free-standing ZrO<sub>2</sub> slab (parent phase: monoclinic P21/c, orientation: (001), cation layers: 6), 2×1 cell, bare, 2 Lu_Zr + 1 V_O per 54 Å² cell, dopants in the second cation layer
functional: LDA on r2SCAN+rVV10 geometries
remark: the same calculation in r2SCAN+rVV10 missed its lab check; includes a move of the O vacancy to the surface; the doped film is only metastable with the dopants in the middle
E<sub>seg</sub> of Lu from mid-film, negative = favorable: -0.372 eV per Lu

free-standing Hf<sub>0.5</sub>Zr<sub>0.5</sub>O<sub>2</sub> slab (parent phase: polar orthorhombic Pca21, orientation: (100), cation layers: 6), polarization along c, layer-ordered Hf/Zr, 1×2 surface cell, clean faces, 2 Lu on Hf sites and 1 O vacancy per 51 Å², dopants in the second cation layer on the side whose vacuum level was lower in the undoped film
functional: PBEsol on r2SCAN+rVV10 geometries
remark: the same calculation in r2SCAN+rVV10 missed its lab check; the doped film is only metastable; includes a rearrangement of a face with the dopants in the middle
E<sub>seg</sub> of Lu from mid-film, negative = favorable: -0.136 eV per Lu

a free-standing (10-10) film of 6 cation layers cut from wurtzite (P63mc) AlN, 3×2 cell, bare, doped with 1 Lu for Al per 92 Å² cell, dopants in the outermost cation layer
functional: r2SCAN+rVV10
remark: this method missed its lab check
E<sub>seg</sub> of Lu from mid-film, negative = favorable: -1.612 eV per Lu